1. an isolated pair of neutral Cd and Sb atoms, lowest electronic state found, spin-unrestricted: scalar-relativistic LDA (remark: unlike r2SCAN's) net number of unpaired spins at a separation of 0.35 Å 1, net number of unpaired spins at a separation of 0.45 Å 1
2. neutral Cl atom interacting with a neutral Ag atom in vacuum, lowest-energy state found, separate α and β spatial orbitals: scalar-relativistic ωB97M-V (remark: unlike r2SCAN's) net number of unpaired spins at a separation of 0.4 Å 0.00
3. neutral Si atom interacting with a neutral Zr atom in vacuum, lowest-energy state found, separate α and β spatial orbitals: scalar-relativistic CCSD(T) (remark: unlike r2SCAN's) net number of unpaired spins at a separation of 1.4 Å 0.00, net number of unpaired spins at a separation of 1.5 Å 0.00, net number of unpaired spins at a separation of 2.2 Å 2
4. isolated neutral Mo–Mo atom pair, lowest-energy state found, separate α and β spatial orbitals: scalar-relativistic r2SCAN (remark: spin-contaminated, so the true ground state's may differ) net number of unpaired spins at a separation of 0.4 Å 0.00, net number of unpaired spins at a separation of 0.8 Å 0.00, net number of unpaired spins at a separation of 1.1 Å 0.00, net number of unpaired spins at a separation of 1.2 Å 0.00, net number of unpaired spins at a separation of 1.3 Å 0.00, net number of unpaired spins at a separation of 1.4 Å 0.00
5. neutral He atom interacting with a neutral Lu atom in vacuum, lowest-energy state found, separate α and β spatial orbitals: scalar-relativistic r2SCAN net number of unpaired spins at a separation of 3.25 Å 1
6. neutral Kr atom interacting with a neutral Xe atom in vacuum, lowest-energy state found, separate α and β spatial orbitals: scalar-relativistic r2SCAN net number of unpaired spins at a separation of 1.3 Å 2, net number of unpaired spins at a separation of 1.4 Å 0.00, net number of unpaired spins at a separation of 1.5 Å 0.00, net number of unpaired spins at a separation of 1.6 Å 0.00, net number of unpaired spins at a separation of 1.8 Å 0.00, net number of unpaired spins at a separation of 2 Å 0.00
7. neutral Na atom interacting with a neutral Kr atom in vacuum, lowest-energy state found, separate α and β spatial orbitals: scalar-relativistic MP2 (remark: unlike r2SCAN's) net number of unpaired spins at a separation of 0.3 Å 1
8. neutral N atom interacting with a neutral K atom in vacuum, lowest-energy state found, separate α and β spatial orbitals: scalar-relativistic CCSD(T) (remark: unlike r2SCAN's) net number of unpaired spins at a separation of 0.15 Å 0.00, net number of unpaired spins at a separation of 0.2 Å 0.00, net number of unpaired spins at a separation of 0.25 Å 0.00, net number of unpaired spins at a separation of 0.3 Å 0.00
9. neutral V atom interacting with a neutral Br atom in vacuum, lowest-energy state found, separate α and β spatial orbitals: scalar-relativistic ωB97M-V (remark: unlike r2SCAN's) net number of unpaired spins at a separation of 1.2 Å 2, net number of unpaired spins at a separation of 1.3 Å 2, net number of unpaired spins at a separation of 1.4 Å 2, net number of unpaired spins at a separation of 1.5 Å 2, net number of unpaired spins at a separation of 1.6 Å 2
10. neutral Ne atom interacting with a neutral Sr atom in vacuum, lowest-energy state found, separate α and β spatial orbitals: scalar-relativistic MP2 (remark: unlike r2SCAN's) net number of unpaired spins at a separation of 0.8 Å 0.00
11. neutral Cu atom interacting with a neutral In atom in vacuum, lowest-energy state found, separate α and β spatial orbitals: scalar-relativistic r2SCAN net number of unpaired spins at a separation of 0.7 Å 2, net number of unpaired spins at a separation of 0.8 Å 2, net number of unpaired spins at a separation of 0.9 Å 2, net number of unpaired spins at a separation of 1 Å 2, net number of unpaired spins at a separation of 1.1 Å 2, net number of unpaired spins at a separation of 1.2 Å 2
12. neutral Mn atom interacting with a neutral Ba atom in vacuum, lowest-energy state found, separate α and β spatial orbitals: scalar-relativistic Hartree-Fock (remark: unlike r2SCAN's) net number of unpaired spins at a separation of 1.4 Å 3, net number of unpaired spins at a separation of 1.5 Å 3, net number of unpaired spins at a separation of 1.6 Å 3, net number of unpaired spins at a separation of 2.4 Å 7, net number of unpaired spins at a separation of 2.6 Å 7
13. an isolated pair of neutral Sr and Zr atoms, lowest electronic state found, spin-unrestricted: scalar-relativistic ωB97M-V (remark: unlike r2SCAN's) net number of unpaired spins at a separation of 1.2 Å 4, net number of unpaired spins at a separation of 2 Å 0.00, net number of unpaired spins at a separation of 2.2 Å 0.00
14. neutral Zn atom interacting with a neutral Zr atom in vacuum, lowest-energy state found, separate α and β spatial orbitals: scalar-relativistic r2SCAN net number of unpaired spins at a separation of 2.2 Å 4, net number of unpaired spins at a separation of 2.4 Å 4, net number of unpaired spins at a separation of 2.6 Å 4
15. an isolated pair of neutral Co and Re atoms, lowest electronic state found, spin-unrestricted: scalar-relativistic LDA (remark: unlike r2SCAN's) net number of unpaired spins at a separation of 0.6 Å 2, net number of unpaired spins at a separation of 1.1 Å 2, net number of unpaired spins at a separation of 1.5 Å 2, net number of unpaired spins at a separation of 2 Å 4
16. neutral Cu atom interacting with a neutral Pb atom in vacuum, lowest-energy state found, separate α and β spatial orbitals: scalar-relativistic r2SCAN net number of unpaired spins at a separation of 0.9 Å 1, net number of unpaired spins at a separation of 1 Å 1, net number of unpaired spins at a separation of 1.1 Å 3, net number of unpaired spins at a separation of 1.2 Å 3, net number of unpaired spins at a separation of 1.3 Å 3, net number of unpaired spins at a separation of 1.4 Å 3
17. neutral Na atom interacting with a neutral Cl atom in vacuum, lowest-energy state found, separate α and β spatial orbitals: scalar-relativistic Hartree-Fock (remark: unlike r2SCAN's) net number of unpaired spins at a separation of 0.125 Å 2, net number of unpaired spins at a separation of 0.15 Å 2, net number of unpaired spins at a separation of 0.2 Å 2, net number of unpaired spins at a separation of 0.25 Å 2, net number of unpaired spins at a separation of 0.3 Å 2
18. neutral Ne atom interacting with a neutral Cl atom in vacuum, lowest-energy state found, separate α and β spatial orbitals: scalar-relativistic r2SCAN net number of unpaired spins at a separation of 0.5 Å 1, net number of unpaired spins at a separation of 0.6 Å 1, net number of unpaired spins at a separation of 0.7 Å 1, net number of unpaired spins at a separation of 0.8 Å 1, net number of unpaired spins at a separation of 0.9 Å 1, net number of unpaired spins at a separation of 1 Å 1
19. neutral K atom interacting with a neutral Cu atom in vacuum, lowest-energy state found, separate α and β spatial orbitals: scalar-relativistic r2SCAN net number of unpaired spins at a separation of 1.1 Å 0.00, net number of unpaired spins at a separation of 1.2 Å 0.00, net number of unpaired spins at a separation of 1.3 Å 0.00, net number of unpaired spins at a separation of 1.4 Å 0.00, net number of unpaired spins at a separation of 1.5 Å 0.00, net number of unpaired spins at a separation of 1.6 Å 0.00
20. neutral Kr atom interacting with a neutral Tc atom in vacuum, lowest-energy state found, separate α and β spatial orbitals: scalar-relativistic MP2 (remark: unlike r2SCAN's) net number of unpaired spins at a separation of 1.3 Å 1
21. neutral P atom interacting with a neutral Ru atom in vacuum, lowest-energy state found, separate α and β spatial orbitals: scalar-relativistic r2SCAN net number of unpaired spins at a separation of 1.8 Å 1, net number of unpaired spins at a separation of 2 Å 3
22. neutral Al atom interacting with a neutral Sc atom in vacuum, lowest-energy state found, separate α and β spatial orbitals: scalar-relativistic r2SCAN net number of unpaired spins at a separation of 1.8 Å 2, net number of unpaired spins at a separation of 2 Å 2, net number of unpaired spins at a separation of 2.2 Å 4
23. neutral F atom interacting with a neutral Mg atom in vacuum, lowest-energy state found, separate α and β spatial orbitals: scalar-relativistic r2SCAN (remark: the basis may hold a barely bound electron too tightly) net number of unpaired spins at a separation of 0.125 Å 1
24. neutral Ca atom interacting with a neutral Te atom in vacuum, lowest-energy state found, separate α and β spatial orbitals: scalar-relativistic Hartree-Fock (remark: unlike r2SCAN's) net number of unpaired spins at a separation of 0.5 Å 4